First-principles data

[r2SCAN-L] HfNb2IrO8 (Cmmm), (100) facet, slab thickness = 10.2 Å: density of states within about 0.2 eV of the Fermi level = 0.408 states/eV per atom